Computed values

Calculations on a neutral B vacancy in BN in Cmc21 (under +1% of biaxial strain in the (11-20) plane, 32-atom cell) with DFT (PBEsol) yield a mean radial shift ⟨Δr⟩ of the defect's first neighbours (negative if inward) of 0.150 Å and a greatest distance moved by any host atom of 0.160 Å.
With DFT (PBE), we obtain for the neutral Si vacancy (site 1 of 2) in GeSi3O8 in No. 65 (supercell of 24 atoms) a mean radial shift ⟨Δr⟩ of the defect's first neighbours (negative if inward) of 0.121 Å and a greatest distance moved by any host atom of 0.168 Å.
With DFT (PBEsol), we obtain for a neutral Ba vacancy in Ba2LaTaO6 in R-3 (40-atom cell) a mean radial shift ⟨Δr⟩ of the defect's first neighbours (negative if inward) of 0.373 Å and a greatest distance moved by any host atom of 0.375 Å.
With DFT (PBE), we obtain for the neutral Zr vacancy in ZrAl3 in No. 12 (supercell of 32 atoms) a mean radial shift ⟨Δr⟩ of the defect's first neighbours (negative if inward) of -0.057 Å and a greatest distance moved by any host atom of 0.134 Å.
With DFT (PBE), we obtain for a neutral Mn-on-Li antisite in Li2MgMn3O8 in No. 166 (supercell of 28 atoms) a mean radial shift ⟨Δr⟩ of the defect's first neighbours (negative if inward) of -0.012 Å and a greatest distance moved by any host atom of 0.085 Å.
Calculations on the neutral Li vacancy (site 3 of 3) in Li7SbO6 in No. 146 (supercell of 28 atoms) with DFT (PBEsol) yield a mean radial shift ⟨Δr⟩ of the defect's first neighbours (negative if inward) of 0.139 Å and a greatest distance moved by any host atom of 0.344 Å.
With DFT (PBEsol), we obtain for the neutral Cd vacancy in CdTiO3 in No. 74 (supercell of 40 atoms) a mean radial shift ⟨Δr⟩ of the defect's first neighbours (negative if inward) of 0.119 Å and a greatest distance moved by any host atom of 0.127 Å.
Calculations on the neutral Se vacancy (site 2 of 2) in Ga2TeSe in No. 156 (supercell of 32 atoms) with PBE+D3(BJ) yield a mean radial shift ⟨Δr⟩ of the defect's first neighbours (negative if inward) of -0.107 Å and a greatest distance moved by any host atom of 0.566 Å.
Calculations on a neutral Si vacancy (site 7 of 8) in HfTi7Si8 in Pm (32-atom cell) with r2SCAN meta-GGA yield a mean radial shift ⟨Δr⟩ of the defect's first neighbours (negative if inward) of -0.018 Å and a greatest distance moved by any host atom of 0.148 Å.
With r2SCAN meta-GGA, we obtain for a neutral Hf-on-Nb antisite in HfNbAlC in No. 164 (supercell of 32 atoms) a mean radial shift ⟨Δr⟩ of the defect's first neighbours (negative if inward) of 0.015 Å and a greatest distance moved by any host atom of 0.076 Å.
With DFT (PBE), we obtain for the neutral As vacancy in Al4P2AsSb in No. 111 (supercell of 32 atoms) a mean radial shift ⟨Δr⟩ of the defect's first neighbours (negative if inward) of -0.259 Å and a greatest distance moved by any host atom of 0.512 Å.
With DFT (PBE), we obtain for the neutral Pd vacancy in L12 Pd3Pt (supercell of 32 atoms) a mean radial shift ⟨Δr⟩ of the defect's first neighbours (negative if inward) of -0.053 Å and a greatest distance moved by any host atom of 0.073 Å.
Calculations on the neutral Pd vacancy in BaPdF4 in No. 140 (supercell of 24 atoms) with DFT (PBE) yield a mean radial shift ⟨Δr⟩ of the defect's first neighbours (negative if inward) of -0.260 Å and a greatest distance moved by any host atom of 2.946 Å.
Calculations on a neutral Sb-on-B antisite in In2BSbAs2 in Cm (30-atom cell) with DFT (PBEsol) (remark: doubtful: the result may have an error that comes from the set-up or the analysis) yield a mean radial shift ⟨Δr⟩ of the defect's first neighbours (negative if inward) of 0.268 Å.
With DFT (PBEsol), we obtain for the neutral Zn vacancy in ZnO in No. 44 (biaxially strained by -4.5% in the (110) plane, cell of 32 atoms) a mean radial shift ⟨Δr⟩ of the defect's first neighbours (negative if inward) of 0.082 Å and a greatest distance moved by any host atom of 0.137 Å.
With DFT (PBEsol), we obtain for a neutral Ga-on-Cu antisite in Cu2AlGaO4 in No. 164 (supercell of 32 atoms) a mean radial shift ⟨Δr⟩ of the defect's first neighbours (negative if inward) of 0.109 Å and a greatest distance moved by any host atom of 0.117 Å.
Calculations on the neutral In vacancy in In2AlAs3 in No. 8 (supercell of 30 atoms) with DFT (PBE) yield a mean radial shift ⟨Δr⟩ of the defect's first neighbours (negative if inward) of -0.255 Å and a greatest distance moved by any host atom of 0.355 Å.
With DFT (PBEsol), we obtain for a neutral N vacancy in TaNbN2 in P-6m2 (36-atom cell) a mean radial shift ⟨Δr⟩ of the defect's first neighbours (negative if inward) of 0.010 Å and a greatest distance moved by any host atom of 0.014 Å.
Calculations on a neutral As-on-Cd antisite (site 1 of 2) in Cd2SiGeAs4 in I-4 (32-atom cell) with r2SCAN meta-GGA yield a mean radial shift ⟨Δr⟩ of the defect's first neighbours (negative if inward) of -0.040 Å and a greatest distance moved by any host atom of 0.056 Å.
With DFT-LDA, we obtain for a neutral Nb vacancy in TaNbC2 in R-3m (28-atom cell) a mean radial shift ⟨Δr⟩ of the defect's first neighbours (negative if inward) of 0.033 Å and a greatest distance moved by any host atom of 0.098 Å.
Calculations on the neutral In vacancy (site 1 of 3) in In7PAs6 in No. 146 (supercell of 28 atoms) with r2SCAN meta-GGA yield a mean radial shift ⟨Δr⟩ of the defect's first neighbours (negative if inward) of -0.249 Å and a greatest distance moved by any host atom of 0.292 Å.
Calculations on a neutral Cu-on-Sb antisite (4-fold site) in LaCuSb2 in No. 129 (supercell of 32 atoms) with DFT (PBEsol) yield a mean radial shift ⟨Δr⟩ of the defect's first neighbours (negative if inward) of -0.221 Å and a greatest distance moved by any host atom of 0.228 Å.
Calculations on the neutral O vacancy (next to 1 Pt and 2 Ru) in RuPtO4 in No. 65 (supercell of 24 atoms) with DFT (PBEsol) yield a mean radial shift ⟨Δr⟩ of the defect's first neighbours (negative if inward) of -0.129 Å and a greatest distance moved by any host atom of 0.259 Å.
Calculations on the neutral B vacancy (site 2 of 2) in beta-MoB2 (supercell of 24 atoms) with DFT (PBEsol) yield a mean radial shift ⟨Δr⟩ of the defect's first neighbours (negative if inward) of -0.061 Å and a greatest distance moved by any host atom of 0.062 Å.
Calculations on the neutral N vacancy (next to 5 Nb and 1 Ta) in TaNb3N4 in No. 25 (supercell of 32 atoms) with DFT (PBEsol) yield a mean radial shift ⟨Δr⟩ of the defect's first neighbours (negative if inward) of 0.011 Å and a greatest distance moved by any host atom of 0.020 Å.
With r2SCAN meta-GGA, we obtain for the neutral Cd vacancy (next to 3 S and 1 Se) in Cd2SSe in No. 156 (supercell of 36 atoms) a mean radial shift ⟨Δr⟩ of the defect's first neighbours (negative if inward) of -0.087 Å and a greatest distance moved by any host atom of 0.233 Å.
Calculations on the neutral Pb vacancy in PbAlS2F in No. 123 (supercell of 30 atoms) with DFT (PBEsol) yield a mean radial shift ⟨Δr⟩ of the defect's first neighbours (negative if inward) of -0.005 Å and a greatest distance moved by any host atom of 0.317 Å.
With DFT (PBEsol), we obtain for the neutral Ge vacancy (site 1 of 2) in Pt2Ge in No. 157 (supercell of 27 atoms) a mean radial shift ⟨Δr⟩ of the defect's first neighbours (negative if inward) of -0.095 Å and a greatest distance moved by any host atom of 0.566 Å.
Calculations on the neutral Ta vacancy in TaWMoN3 in No. 31 (supercell of 24 atoms) with DFT (PBEsol) yield a mean radial shift ⟨Δr⟩ of the defect's first neighbours (negative if inward) of 0.072 Å and a greatest distance moved by any host atom of 0.096 Å.
Calculations on the neutral O vacancy (site 3 of 3) in alpha-BiB3O6 in No. 5 (supercell of 30 atoms) with r2SCAN meta-GGA yield a mean radial shift ⟨Δr⟩ of the defect's first neighbours (negative if inward) of -0.313 Å and a greatest distance moved by any host atom of 0.428 Å.
With DFT (PBE), we obtain for the neutral O vacancy (site 6 of 8) in LaScTa2O8 in No. 8 (supercell of 24 atoms) a mean radial shift ⟨Δr⟩ of the defect's first neighbours (negative if inward) of -0.007 Å and a greatest distance moved by any host atom of 0.241 Å.
With DFT (PBEsol), we obtain for a neutral Fe-on-Al antisite (14-fold site) in YFe4Al8 in No. 139 (supercell of 26 atoms) a mean radial shift ⟨Δr⟩ of the defect's first neighbours (negative if inward) of -0.031 Å and a greatest distance moved by any host atom of 0.060 Å.